First-principles data

a Bi8 Pd3 Pt1(0001) slab [R-3, #148] (3.9 Å thick) was studied in HISS (remark: doubtful), where its work function equals 3.96 eV. Within DFT (r2SCAN), ordered Ba0.5Sr0.5NiO3 [P-6m2, #187] is found to have an electron effective mass of 1.48 electron masses.